DFT results

Formula & Symmetry & System & Method & Remark & Result \\
\hline
orthorhombic W$_{2}$VSnS$_{8}$ & Imm2, no. 44 & under biaxial strain of -0.75% in the (010) plane & HSE06+D3(BJ) & doubtful: the cells may be in different spin or electronic states, so their differences needn't come from the stated change & magnetic moment 0.10 μB/atom \\
monoclinic ordered Ba$_{0.5}$Ca$_{0.5}$N$_{2}$ & C2, no. 5 & - & r²SCAN & - & lattice constant a 6.668 Å; lattice constant b 4.159 Å; lattice constant c 6.929 Å; density 4.158 g/cm³; mean distance to the nearest neighbour 1.646 Å; β of the conventional cell 104.0 ° \\
tetragonal Ti$_{2}$PdRh$_{5}$ & I4/mmm, no. 139 & - & r²SCAN & - & formation energy -0.65 eV/atom \\
hexagonal Pt$_{2}$Si$_{3}$ & P6$_{3}$/mmc, no. 194 & - & PBEsol+SOC & - & density of states within about 0.2 eV of the Fermi level 0.297 states/eV per atom \\
tetragonal Hf$_{2}$Ge & I4/mcm, no. 140 & under biaxial strain of -0.8% in the (110) plane & WC & - & density of states within about 0.2 eV of the Fermi level 0.415 states/eV per atom \\
ScOBr & C2/m & - & DFT-LDA & - & calculated band gap 3.12 eV \\
EuPdGe3 & I4mm & - & LDA (VWN) & - & magnetic moment 1.36 μB/atom \\
Ti4CoCu3 & Pmm2 & - & PET-OMat-S (machine-learned potential) & - & volume 14.2 Å³/atom \\
triclinic Ag$_{2}$ZnBr$_{2}$I$_{2}$ & P1, no. 1 & - & HSE & - & formation energy -0.72 eV/atom \\
tetragonal Hf$_{5}$RhRu$_{4}$ & P4/mmm, no. 123 & under biaxial strain of +1% in the (001) plane & GGA-PBEsol & - & energy relative to the unstrained cell 4.114 meV/atom; mean in-plane stress, positive in tension 4.076 GPa \\
WTi2Mo2C5 & R3m & - & MS0 & doubtful: it includes the strain energy of another functional's geometry & formation energy -0.19 eV/atom \\
Hf4TiMo & Amm2 & at 8 GPa & OFR2 & - & density of states within about 0.2 eV of the Fermi level 1.153 states/eV per atom \\
hexagonal WMo$_{2}$Se$_{6}$ & P-6m2, no. 187 & under biaxial strain of +3% in the (0001) plane & r²SCAN+D3(BJ) & - & electron effective mass 0.65 m_e \\
KYbO2 & R-3m & on the lattice of RbYbO2 & HSE & - & electron effective mass 0.43 m_e \\
orthorhombic ordered W$_{0.6}$Mo$_{0.4}$ & Fmmm, no. 69 & - & MS2 & - & volume 15.7 Å³/atom \\
orthorhombic ZrIr$_{2}$Si & Cmcm, no. 63 & under biaxial strain of -2.25% in the (010) plane & GGA-PBEsol & - & volume 15.0 Å³/atom \\